Simulation summary

Compound & System & Theory & Remark & Result \\
\hline
amorphous TiO$_{2}$ surface bearing 4.1 OH groups per nm² & reaction O-H* + HfCl4 → O-HfCl3* + HCl at a full inhibitor layer of acetic acid (bound by AcOH + OH* → C2H3O2* + H2O; 4.1 per nm²), less one molecule per cell,, 1.46 nm² periodic slab model & optB88-vdW//r2SCAN+rVV10 & not checked against measurements; one patch of a glass that a learned potential made & apparent barrier (transition state vs. separated reactants) -0.69 eV; energy barrier with respect to the adsorbed state 0.49 eV; TS energy on the inhibited surface relative to that on the uninhibited surface, each at its best site 0.69 eV; reaction energy with the products still adsorbed, referenced to the separated reactants -0.86 eV; E(separated products) − E(separated reactants) -0.52 eV \\
amorphous HfO$_{2}$ surface bearing 6.7 OH groups per nm² & reaction O-H* + MoO2Cl2 → O-MoO2Cl* + HCl at a full inhibitor layer of aniline (bound by aniline + OH* → C6H6N* + H2O; 4.2 per nm²), less one molecule per cell,, 1.19 nm² periodic slab model & optB88-vdW//r2SCAN+rVV10 & not checked against measurements; a higher saddle may lie on the way; one patch of a glass that a learned potential made & apparent barrier (transition state vs. separated reactants) -0.09 eV; energy barrier with respect to the adsorbed state 1.05 eV; TS energy on the inhibited surface relative to that on the uninhibited surface, each at its best site 0.87 eV \\
clean W(110) & reaction Ru(tmm)(CO)3 → Ru(tmm)(CO)2* + CO* (Ru(tmm)(CO)3 = tricarbonyl(trimethylenemethane)ruthenium) at a full inhibitor layer of butanethiol (bound by BuSH → C4H9* + S* + ½ H2; 2.7 per nm²), 1.48 nm² periodic slab model & rev-vdW-DF2//r2SCAN+rVV10 & not checked against measurements; the inhibitors move aside, over an unknown barrier & apparent barrier (transition state vs. separated reactants) 0.27 eV; energy barrier with respect to the adsorbed state 0.78 eV; TS energy on the inhibited surface relative to that on the uninhibited surface, each at its best site 5.19 eV; reaction energy with the products still adsorbed, referenced to the separated reactants -0.72 eV \\
clean Cu(111) & reaction RuO4 → RuO3* + O* at a full inhibitor layer of benzenethiol (bound by PhSH → C6H5S* + ½ H2; 5.4 per nm²), less one molecule per cell,, 1.48 nm² periodic slab model & r2SCAN+rVV10 & not checked against measurements; from a constrained structure, not a true saddle; the inhibitors move aside, over an unknown barrier; the top may be a constrained point on the way into the layer & apparent barrier (transition state vs. separated reactants) -0.11 eV; TS energy on the inhibited surface relative to that on the uninhibited surface, each at its best site 2.70 eV \\
hydrogenated amorphous silicon carbon nitride (SiCN:H) with 39 at.% H (model composition Si$_{36}$N$_{22}$C$_{28}$H$_{54}$) & reaction Si-H + H2 → Si-H + H2 of one molecule with one Si-H bond, at a representative 1.5 Å Si–H bond, with the attacked Si coordinated by 1 H, 1 N and 2 C, and the leaving H by 1 Si & PBE0-D3(BJ) on r2SCAN+rVV10 geometries & barely checked against measurements; the glass is a bond-switching model; other bonds change too; probably about 0.2 eV too low, to judge by coupled cluster on molecules & transition state energy E$_{TS}$ (referenced to the free gas and pristine glass) 2.52 eV; activation energy relative to the molecule's lowest-energy state next to the bond 2.63 eV \\
amorphous SiO$_{2}$ surface bearing 4.1 OH groups per nm² & reaction O-[C4H12NSi]* + Ti(NMe2)4 → O-Ti(NMe2)3* + [C4H12NSi]NMe2 (Ti(NMe2)4 = tetrakis(dimethylamido)titanium) at a full inhibitor layer of bis(dimethylamino)dimethylsilane (bound by SiMe2(NMe2)2 + H* → SiC4H12N* + C2H7N; 2.1 per nm²), less one molecule per cell,, 1.45 nm² periodic slab model & ωB97M-V//r2SCAN+rVV10 & not checked against measurements; a higher saddle may lie on the way; an unconfirmed saddle; one patch of a glass that a learned potential made; the reference layer relaxed to a lower form; the slab has a lower form & apparent barrier (transition state vs. separated reactants) 0.57 eV; energy barrier with respect to the adsorbed state 1.42 eV \\
a-Si$_{3}$N$_{4}$ surface bearing 4.3 NH$_{2}$ groups and 4.3 NH groups per nm² & reaction Ru(chd)(CO)3 → RuC9H8O3(NH2)* (in which the surface's Si-N bond parts, with what it took from the surface in brackets; Ru(chd)(CO)3 = tricarbonyl(1,3-cyclohexadiene)ruthenium) at a full inhibitor layer of butanal (bound by butanal → C4H8O*; 0.9 per nm²), 1.16 nm² periodic slab model & optB88-vdW//r2SCAN+rVV10 & not checked against measurements; its edge-sharing tetrahedra may be unusually reactive; one patch of a glass that a learned potential made; the slab has a lower form & apparent barrier (transition state vs. separated reactants) 0.35 eV; energy barrier with respect to the adsorbed state 1.34 eV; TS energy on the inhibited surface relative to that on the uninhibited surface, each at its best site -0.44 eV; reaction energy with the products still adsorbed, referenced to the separated reactants -0.03 eV \\
non-crystalline GeS$_{2}$ & reaction Ge-S + HF → Ge-F + H-S of one molecule with one Ge-S bond, for one representative 2.23 Å Ge–S bond, attacked Ge coordinated by 4 S, leaving S by 2 Ge, Ge–S–Ge angle 109° & rev-vdW-DF2 on r2SCAN+rVV10 geometries & barely checked against measurements; a learned potential made the glass; probably about 0.2 eV too low, to judge by coupled cluster on molecules & transition state energy E$_{TS}$ (referenced to the free gas and pristine glass) 0.89 eV; activation energy relative to the molecule's lowest-energy state next to the bond 0.88 eV \\
clean Ru(0001) & reaction Ru(C6H6)(chd) → C12H13Ru* + H* (by C-H scission; Ru(C6H6)(chd) = (benzene)(1,3-cyclohexadiene)ruthenium) at a full inhibitor layer of acetic acid (bound by AcOH → C2H3O2* + ½ H2; 7.6 per nm²), less one molecule per cell,, 1.57 nm² periodic slab model & r2SCAN+rVV10 & not checked against measurements & apparent barrier (transition state vs. separated reactants) 1.77 eV; energy barrier with respect to the adsorbed state 2.31 eV; TS energy on the inhibited surface relative to that on the uninhibited surface, each at its best site 4.90 eV; reaction energy with the products still adsorbed, referenced to the separated reactants 1.21 eV \\
TiN(111) surface with a full O monolayer at bulk-continuation N sites, one in three O present as O-H & reaction O-H* + RuO4 → O* and (RuO4·H)*, 0.93 nm² periodic slab model & RPBE//r2SCAN+rVV10 & r2SCAN+rVV10 missed its lab check on barriers & apparent barrier (transition state vs. separated reactants) -2.16 eV \\
bare Mo(110) & reaction [O]* + Mo(CO)6 → [O]Mo(CO)5* + CO at a full inhibitor layer of CF3COOH (bound by CF3COOH → C2OF3* + O* + ½ H2; 3.9 per nm²), 1.54 nm² cell & r2SCAN+rVV10 & not checked against measurements & apparent barrier (transition state vs. separated reactants) 1.60 eV; energy barrier with respect to the adsorbed state 2.25 eV; reaction energy with the products still adsorbed, referenced to the separated reactants 0.65 eV; E(separated products) − E(separated reactants) 0.75 eV \\
clean NiAl(110) surface & reaction [C6H6N]* + MoCl5 → Cl* + [C6H6N]MoCl4 at a full inhibitor layer of aniline (bound by aniline → C6H6N* + ½ H2; 4.3 per nm²), 0.92 nm² periodic slab model & optB88-vdW//r2SCAN+rVV10 & not checked against measurements; a lower path may exist; from a constrained structure, not a true saddle; the top may be a constrained point on the way into the layer & apparent barrier (transition state vs. separated reactants) 1.07 eV \\
amorphous Al$_{2}$O$_{3}$ surface with OH groups at a density of 7.2 nm⁻², following the adsorption step Ru(PhEt)(Et-chd) + O-H* → O-Ru(PhEt)(Et-chd·H)* & reaction Ru(PhEt)(Et-chd·H)* + H2 → RuH(PhEt)(Et-chd·H)* + H* (with that H on an atom that held the fragment), 1.11 nm² periodic slab model & r2SCAN+rVV10 & not checked against measurements; a lower path may exist; one patch of a glass that a learned potential made; the reference surface relaxed to a lower form; the slab has a lower form; the surface rearranged as it relaxed & apparent barrier (transition state vs. separated reactants) 0.76 eV \\
organosilicate glass (SiCOH) with two methyl groups to three Si (modelled as Si27C18O45H54) & reaction Si-O + NH3 → Si-NH2 + H-O of one molecule with one Si-O bond, at one 1.64 Å bond picked for a low transition state, with the attacked Si bonded to 3 O and 1 C, and the leaving O to 2 Si at an angle of 130° to the bond & r2SCAN+rVV10 & barely checked against measurements; the glass is a bond-switching model; probably about 0.2 eV too low, to judge by coupled cluster on molecules & transition state energy E$_{TS}$ (referenced to the free gas and pristine glass) 0.97 eV; activation energy relative to the molecule's lowest-energy state next to the bond 1.23 eV \\
hydroxylated monoclinic ZrO$_{2}$ ($\bar{1}$11) surface with a bridging OH density of 4.5 nm⁻² & reaction O-H* + MoO2Cl2 → O-MoO2Cl* + HCl, 1.33 nm² periodic slab model & ωB97M-V//r2SCAN+rVV10 & r2SCAN+rVV10 missed its lab check on barriers; a higher saddle may lie on the way; the saddle covers only part of the step & apparent barrier (transition state vs. separated reactants) -2.15 eV \\
non-crystalline Si$_{4}$O$_{5}$N$_{2}$ & reaction Si-O + H2O → Si-OH + H-O of one molecule with one Si-O bond, avg. over 3 typical bond sites & PBE0-D3(BJ) on r2SCAN+rVV10 geometries & barely checked against measurements; a learned potential made the glass; probably about 0.2 eV too low, to judge by coupled cluster on molecules; at some sites the attacked bond doesn't fully break; at some sites a higher saddle may lie on the way & transition state energy E$_{TS}$ (referenced to the free gas and pristine glass) 1.67 eV; activation energy relative to the molecule's lowest-energy state next to the bond 1.99 eV \\
amorphous Ta2O5 with 4.7 OH per nm² & reaction Ru(tmm)(CO)3 → Ru(tmm)(CO)2* + CO (Ru(tmm)(CO)3 = tricarbonyl(trimethylenemethane)ruthenium) at a full inhibitor layer of ethanol (bound by EtOH + OH* → C2H5O* + H2O; 4.7 per nm²), less one molecule per cell,, 1.27 nm² cell & HSE06-D3(BJ)//r2SCAN+rVV10 & not checked against measurements; a higher saddle may lie on the way; from a constrained structure, not a true saddle; one patch of a glass that a learned potential made; the constraint may raise the top; the slab has a lower form & apparent barrier (transition state vs. separated reactants) 2.92 eV; energy barrier with respect to the adsorbed state 3.64 eV; TS energy on the inhibited surface relative to that on the uninhibited surface, each at its best site 2.28 eV \\